tetragonal BiSeY (P4/nmm), wavelength: 633, thickness: 10 by r2SCAN+rVV10 => chroma C* 8, planar-surface α_s 46 %, daylight transmission through a film of thickness 10 nm 47 %, bandwidth of hyperbolic dispersion 1.51 eV